Simulation summary

rev-vdW-DF2 gives a 5-layer stack of WS2 in AbA BcB CaC AcA BaB stacking (anion positions in capital letters, lowest atomic plane first) (remark: not checked against measurements) a valence-band maximum (VBM) vs. vacuum above the slab of -5.322 eV and an energy of the conduction band bottom with the top-side vacuum level set to zero of -4.254 eV.
LDA predicts that a 5-layer stack of BN in Ab Ca Ab Ba Ab stacking (anion positions in capital letters, lowest atomic plane first) (remark: not checked against measurements) has a valence-band maximum (VBM) vs. vacuum above the slab of -6.034 eV and an energy of the conduction band bottom with the top-side vacuum level set to zero of -2.020 eV.
r2SCAN+rVV10 predicts that 5L-MoS2 in the AbA/CaC/AcA/CbC/BcB stacking configuration (anion positions in capital letters, lowest atomic plane first) (remark: not checked against measurements) has a valence-band maximum (VBM) at Γ vs. vacuum above the slab of -5.557 eV, a VBM weight on layer 1 from the bottom of 4 %, a VBM weight on layer 2 from the bottom of 18 %, a VBM weight on layer 3 from the bottom of 34 %, a VBM weight on layer 4 from the bottom of 35 % and a VBM weight on layer 5 from the bottom of 9 %.
rev-vdW-DF2 with spin-orbit coupling predicts that a 5-layer stack of WSe2 in AbA BcB AbA BcB CaC stacking (sites lettered from the bottom, anions in capitals) (remark: not checked against measurements) has an absolute K-point VBM position (referenced to the vacuum above) of -5.085 eV, a VBM weight on layer 1 from the bottom of 0.00 %, a VBM weight on layer 2 from the bottom of 0.00 %, a VBM weight on layer 3 from the bottom of 0.00 %, a VBM weight on layer 4 from the bottom of 1 % and a VBM weight on layer 5 from the bottom of 99 %.
rev-vdW-DF2 with spin-orbit coupling gives a two-layer vdW heterostructure stacked AbA CbC with WSe2 beneath WSSe (S-W-Se from the bottom) (site order bottom to top, uppercase = anion, coherently strained layers) (remark: not checked against measurements) an absolute K-point VBM position (referenced to the vacuum above) of -4.428 eV, a VBM weight on layer 1 from the bottom of 99 %, a VBM weight on layer 2 from the bottom of 1 %, a K-point conduction-band minimum (CBM) measured from the upper-surface vacuum level of -3.740 eV, a contribution of layer 1 from the bottom to the conduction band minimum of 0.00 % and a contribution of layer 2 from the bottom to the conduction band minimum of 100 %.
r2SCAN+rVV10 predicts that an α-In2Se3 vdW bilayer stacked AbBcA BaCcB with fourfold coordination in the two outer cation planes (layers pressed together at 2 GPa, registry given from bottom to top, anions as capital letters) (remark: not checked against measurements; a layer's own planes slip at some shifts, so it may keep its form only by symmetry) has a valence band edge E_v relative to the upper vacuum level (at fractional position 0.42 along the line from Γ to K) of -5.126 eV, a VBM weight on layer 1 from the bottom of 51 %, a VBM weight on layer 2 from the bottom of 49 %, an energy of the conduction band bottom at the zone centre with the top-side vacuum level set to zero of -4.252 eV, a contribution of layer 1 from the bottom to the conduction band minimum of 48 % and a contribution of layer 2 from the bottom to the conduction band minimum of 52 %.
r2SCAN+rVV10 predicts that an antiparallel bilayer of HfS2 in AbC AcB stacking (sites lettered from the bottom, anions in capitals) (remark: not checked against measurements) has a valence-band maximum (VBM) at Γ vs. vacuum above the slab of -6.680 eV, a VBM weight on layer 1 from the bottom of 69 %, a VBM weight on layer 2 from the bottom of 31 %, a conduction band edge at M with respect to the vacuum level above the slab of -5.119 eV, a contribution of layer 1 from the bottom to the conduction band minimum of 14 % and a contribution of layer 2 from the bottom to the conduction band minimum of 86 %.
LDA gives 2D NbOI2 (monolayer, NbOI2 prototype) (after relaxation of an initially polar structure) (remark: not checked against measurements; it has no polar well) a valence-band maximum (VBM) vs. vacuum above the slab of -5.396 eV and an energy of the conduction band bottom with the top-side vacuum level set to zero of -4.793 eV.
HSE06 on r2SCAN+rVV10 geometries gives a stack of MoSe2, WSe2 and WSe2 (bottom to top) in AbA BcB CaC stacking (site order bottom to top, uppercase = anion, coherently strained layers) (remark: not checked against measurements) a valence-band maximum (VBM) at Γ vs. vacuum above the slab of -5.359 eV, a VBM weight on layer 1 from the bottom of 11 %, a VBM weight on layer 2 from the bottom of 59 %, a VBM weight on layer 3 from the bottom of 30 %, a K-point conduction-band minimum (CBM) measured from the upper-surface vacuum level of -3.869 eV and a contribution of layer 1 from the bottom to the conduction band minimum of 100 %.
LDA predicts that a 4-layer stack of InSe in AbbA BccB CbbC AccA stacking (anion positions in capital letters, lowest atomic plane first) (remark: not checked against measurements) has a valence-band maximum (VBM) vs. vacuum above the slab of -5.558 eV and an energy of the conduction band bottom with the top-side vacuum level set to zero of -4.867 eV.
optB86b-vdW gives an AbA-BcB-stacked parallel H-MoTe2 bilayer (anion positions in capital letters, lowest atomic plane first) (remark: not checked against measurements) a valence-band maximum (VBM) vs. vacuum above the slab of -5.038 eV and an energy of the conduction band bottom with the top-side vacuum level set to zero of -4.020 eV.
optB86b-vdW gives a stack of α-In2Se3-type In2S3 (fourfold side down), α-In2Se3-type In2S3 (fourfold side down) and α-In2Se3-type In2S3 (fourfold side up) (bottom to top) in AbBcA BaAcB AcBbA stacking (sites lettered from the bottom, anions in capitals) (remark: not checked against measurements; rough, as the gap is nearly or fully closed) a valence-band maximum (VBM) vs. vacuum above the slab of -5.528 eV and an energy of the conduction band bottom with the top-side vacuum level set to zero of -5.582 eV.
r2SCAN+rVV10 predicts that single-layer WS2 stacked on polar single-layer CuInP2S6 (2×2 WS2 on the Cu side of a 1×1 polar layer strained to match, P toward WS2) (remark: not checked against measurements) has a valence band maximum relative to the vacuum above (at Γ in the supercell's folded zone) of -5.924 eV, a VBM weight on layer 1 from the bottom of 6 %, a VBM weight on layer 2 from the bottom of 94 %, a conduction band minimum at the supercell Γ point relative to the vacuum level above of -4.518 eV, a contribution of layer 1 from the bottom to the conduction band minimum of 96 % and a contribution of layer 2 from the bottom to the conduction band minimum of 4 %.
LDA gives SnS-structured monolayer SnSe (-1% in-plane biaxial strain, relaxed starting from a polar phase) (remark: not checked against measurements; it has no polar well) a valence-band maximum (VBM) vs. vacuum above the slab of -4.167 eV and an energy of the conduction band bottom with the top-side vacuum level set to zero of -3.615 eV.
rev-vdW-DF2 with spin-orbit coupling gives monolayer HfS2 on a polar monolayer of CuInP2S6 (√3×√3 on 1×1 cells, rotated by 30°, the polar layer strained to fit, the polar layer's dipole away from HfS2, which lies on its side without the Cu) (remark: not checked against measurements) a valence band maximum relative to the vacuum above (at Γ in the supercell's folded zone) of -6.455 eV, a VBM weight on layer 1 from the bottom of 1 %, a VBM weight on layer 2 from the bottom of 99 %, a conduction band minimum relative to the vacuum above (at M in the supercell's folded zone) of -5.357 eV, a contribution of layer 1 from the bottom to the conduction band minimum of 2 % and a contribution of layer 2 from the bottom to the conduction band minimum of 98 %.
r2SCAN+rVV10 gives the ZrSe2 monolayer supported on a polar α-In2Se3-like Ga2Se3 monolayer ((1×1) on (1×1), polar sheet strained to be commensurate, its out-of-plane polarisation away from the ZrSe2 stacked on its six-fold coordinated side) (remark: not checked against measurements) a valence-band maximum (VBM) at Γ vs. vacuum above the slab of -6.010 eV, a VBM weight on layer 1 from the bottom of 0.00 %, a VBM weight on layer 2 from the bottom of 100 %, a conduction band edge at M with respect to the vacuum level above the slab of -5.209 eV, a contribution of layer 1 from the bottom to the conduction band minimum of 10 % and a contribution of layer 2 from the bottom to the conduction band minimum of 90 %.